Computed values

At the r²SCAN ΔSCF on r²SCAN+rVV10 geometries level, an N atom (bonded to 2 H and C, and to Cu of the surface) of intact adsorbed (3-aminopropyl)triethoxysilane on pristine Cu(111) (coverage 0.67 per nm²) (remark: its lab check passed, but had no case like this) shows a core-level N 1s binding energy (from the Fermi level, calibrated to one measured line) of 399.72 eV.
According to PBEsol ΔSCF on r²SCAN+rVV10 geometries, an N atom (bonded to 2 C and Hf, and to Ga of the surface; N-C 1.49 to 1.50 Å, N-Hf 2.20 Å, N-surface Ga 2.02 Å) of intact adsorbed HfCp(NMe2)3 on bare β-Ga$_2$O$_3$ (010) surface (coverage 0.73 per nm²) (remark: its lab check passed, but had no case like this; the surface is metastable, as it has a lower form; partly dissociated, with a bond stretched by over 18%; a bond of the surface opens) has a core-level N 1s binding energy (from the vacuum level of the adsorbate-free surface, calibrated to one measured line) of 404.92 eV.
At the PBEsol ΔSCF on r²SCAN+rVV10 geometries level, an N atom (in C16H41HfN4, which has no bond to the surface; bonded to 2 C and Hf; one of 3 alike) of reacted Hf(NEt2)4 (turned into C16H41HfN4 (with H from the slab, with no bond to the surface)) on Ru(0001) with 1 ML of H in fcc sites (coverage 0.63 per nm²) (remark: its lab check passed, but had no case like this; other products may be lower; the hole is probably overscreened in this small cell) shows a core-level N 1s binding energy (from the Fermi level, calibrated to one measured line) of 398.69 eV.
At the PBEsol ΔSCF on HSE06 geometries level, an N atom (bonded to 4 Si at 1.80 to 1.92 Å; 4.2 Å from the defect's centre; 1.0 Å into the amorphous SiO2 from the interface at the Si face (0001) of 4H-SiC) at an O vacancy (charge +2; 3.9 Å into the amorphous SiO2 from the interface at the Si face (0001) of 4H-SiC) in a stack of nitrided 4H-SiC/SiO$_2$ stack with (0001) and (000-1) interfaces (remark: atoms' shifts narrowly missed their lab check; one small model of the interface; not converged with the cell's size) shows a core-level N 1s binding energy (from the valence band maximum of 4H-SiC, calibrated to one measured line) of 398.95 eV.
At the HSE06 ΔSCF on r²SCAN+rVV10 geometries level, an N atom (in C6H18HfN3; bonded to 2 C and Hf) of reacted Hf(NMe2)4 (split into C6H18HfN3 (on O and Ti) and C2H6N (on Ti)) on pristine rutile TiO$_2$(110) (coverage 0.87 per nm²) (remark: its lab check passed, but had no case like this; other products may be lower) shows a core-level N 1s binding energy (from the vacuum level of the adsorbate-free surface, calibrated to one measured line) of 403.85 eV.
At the PBEsol ΔSCF on r²SCAN+rVV10 geometries level, an N atom (bonded to 2 C and Hf, and to Hf of the surface) of intact adsorbed Hf(NMe2)4 on aminated m-HfO$_2$(001) surface with bridging NH$_2$ and bridging OH coverages of 3.8 and 3.8 nm⁻², respectively (coverage 0.95 per nm²) (remark: its lab check passed, but had no case like this; the surface is metastable, as it has a lower form; at best metastable, as a reacted form is lower) shows a core-level N 1s binding energy (from the vacuum level of the adsorbate-free surface, calibrated to one measured line) of 401.97 eV.
According to r²SCAN ΔSCF on r²SCAN+rVV10 geometries, an N atom (bonded to 2 C and Hf; one of 2 alike) of intact adsorbed Hf(NMe2)4 on In$_2$O$_3$(111) (bixbyite, clean surface) (coverage 0.56 per nm²) (remark: its lab check passed, but had no case like this) has a core-level N 1s binding energy (from the vacuum level of the adsorbate-free surface, calibrated to one measured line) of 402.92 eV.
According to r²SCAN ΔSCF on r²SCAN+rVV10 geometries, an N atom (in a molecule with no bond to the surface; bonded to 2 C and Si; accepting an H bond from O) of intact adsorbed SiH3(NiPr2) on a-Al$_2$O$_3$ (7.2 OH/nm²) (coverage 0.90 per nm²) (remark: its lab check passed, but had no case like this; one small patch, and a learned potential made the glass; the surface is metastable, as it has a lower form) has a core-level N 1s binding energy (from the vacuum level of the adsorbate-free surface, calibrated to one measured line) of 403.65 eV.
At the PBEsol ΔSCF on r²SCAN+rVV10 geometries level, an N atom (in C9H24HfN3; bonded to 2 C and Hf; one of 2 alike) of the adsorbed product of the step O-H* + Hf(NEtMe)4 → O-Hf(NEtMe)3* + HNEtMe on hydroxylated monoclinic ZrO2(-111), with 2.3 terminal OH, 2.3 bridging OH and 2.3 H2O per nm² (coverage 0.75 per nm²) (remark: its lab check passed, but had no case like this; the product may have lower forms) shows a core-level N 1s binding energy (from the vacuum level of the adsorbate-free surface, calibrated to one measured line) of 402.19 eV.
According to PBEsol ΔSCF on HSE06 geometries, an added N atom (bonded to 1 Ga at 1.78 Å, 2 Al at 1.83 to 1.95 Å and 1 In at 2.34 Å; 0.2 Å into the amorphous Al2O3 from the interface) at an O vacancy with 2 N in place of 2 O beside it (charge 0; 0.6 Å into the amorphous InGaZnO4 from the interface) in a stack of amorphous Al2O3 on amorphous InGaZnO4 (remark: atoms' shifts narrowly missed their lab check; one small model of the interface; includes a wider rearrangement of the stack) has a core-level N 1s binding energy (on a scale that puts the mean O 1s line of the amorphous Al2O3 at 531 eV, calibrated to one measured line of each element) of 396.59 eV.
At the RPBE ΔSCF on r²SCAN+rVV10 geometries level, an N atom (in C6H18N3Sn; bonded to 2 C and Sn, and to Ta of the surface; one of 2 alike) of reacted Sn(NMe2)4 (split into C6H18N3Sn (on Ta) and C2H6N (on Ta)) on bare, distorted (100) surface of cubic TaN (coverage 0.65 per nm²) (remark: its lab check passed, but had no case like this; the thin slab distorts; the surface is metastable, as it has a lower form; the slab is probably too thin, so it may be 0.4 eV off; other products may be lower) shows a core-level N 1s binding energy (from the Fermi level, calibrated to one measured line) of 399.18 eV and a core-level N 1s binding-energy shift (relative to the substrate's own line) of 0.73 eV.
According to PBEsol ΔSCF on r²SCAN+rVV10 geometries, an N atom (in Cl5H5HfN3Si2; bonded to 2 H, Si and Hf; donating an H bond to Cl) of the adsorbed product of the step Hf-N-H* + Si2Cl6 → Hf-N-Si(SiCl3)Cl2* + HCl (earlier: HfCl4 binds at N-H and loses Cl as HCl, then NH3 replaces the grafted group's Cl with NH2, releasing HCl (three times); SiCl3 = trichlorosilyl) on β-Si$_3$N$_4$(0001) termination carrying 6.0 NH$_2$ + 6.0 NH per nm² (coverage 0.67 per nm²) (remark: its lab check passed, but had no case like this; the product may have lower forms) has a core-level N 1s binding energy (from the vacuum level of the adsorbate-free surface, calibrated to one measured line) of 402.06 eV and a core-level N 1s binding-energy shift (relative to the substrate's own line) of 1.51 eV.
According to PBEsol ΔSCF on r²SCAN+rVV10 geometries, a surface N atom (bonded to 2 H and Si, and to C of the adsorbate; donating 2 H bonds to N; 0.6 Å below the adsorbate-free surface's top heavy atom) beside intact adsorbed MeCHO on amorphous Si2N2O with 1.7 NH2, 3.4 OH and 3.4 NH per nm² (coverage 0.85 per nm²) (remark: its lab check passed, but had no case like this; one small patch, and a learned potential made the glass; the surface is metastable, as it has a lower form; at best metastable, as a reacted form is lower) has a core-level N 1s binding energy (from the vacuum level of the adsorbate-free surface, calibrated to one measured line) of 404.78 eV and a core-level N 1s binding-energy shift (relative to the substrate's own line) of 2.48 eV.
At the PBEsol ΔSCF on r²SCAN+rVV10 geometries level, an N atom (in C4H12NO3Si; bonded to 2 C and Si; accepting an H bond from O) of the adsorbed product of the step O-SiH2(NEt2)* + O3 → O-SiH(NEt2)(OOOH)* (earlier: SiH2(NEt2)2 binds at O-H and loses NEt2 as HNEt2) on (101)-oriented α-cristobalite SiO$_2$ with a single-silanol surface concentration of 4.9 × 10¹⁴ cm⁻² (coverage 0.61 per nm²) (remark: its lab check passed, but had no case like this; the product may have lower forms) shows a core-level N 1s binding energy (from the vacuum level of the adsorbate-free surface, calibrated to one measured line) of 404.51 eV.
According to PBEsol ΔSCF on r²SCAN+rVV10 geometries, an N atom (in NH2; bonded to 2 H, and to 2 Al of the surface) of the adsorbed product of the step NH3 → NH2* + H* (NH3 dissociates at a bond to H) on pristine Al(111) (coverage 0.91 per nm²) (remark: its lab check passed, but had no case like this; the product may have lower forms) has a core-level N 1s binding energy (from the Fermi level, calibrated to one measured line) of 398.63 eV.
According to r²SCAN ΔSCF on r²SCAN+rVV10 geometries, an N atom (bonded to 2 C, and to La of the surface) of intact adsorbed pyridine on clean hexagonal La$_2$O$_3$(0001) (coverage 0.83 per nm²) (remark: its lab check passed, but had no case like this; a little less sure, as it converged slowly) has a core-level N 1s binding energy (from the vacuum level of the adsorbate-free surface, calibrated to one measured line) of 404.23 eV.